transition-state theory on optB88-vdW//r2SCAN+rVV10 (no better than guessing on published processes) run on adsorbate-free W(110) against non-crystalline Si₃N₄ with 4.3 NH₂ and 4.3 NH per square nanometre, initial uptake of tetrakis(ethylmethylamido)hafnium after the inhibitor bis(dimethylamino)dimethylsilane (100 Pa; a layer with a one-molecule gap in each cell wherever it stays), precursor gas at 10 Pa (remark: r2SCAN+rVV10 missed its lab check on sticking probabilities; first steps on ideal surfaces, not a film's selectivity; one patch of a glass that a learned potential made; the slab has a lower form; this approach missed its lab check on selectivity) finished: log10 of the uptake rate on W(110) over that on Si3N4 (150 °C) = 0.0, log10 of the uptake rate on W(110) over that on Si3N4 (250 °C) = 0.3, log10 of the uptake rate on W(110) over that on Si3N4 (350 °C) = 1.3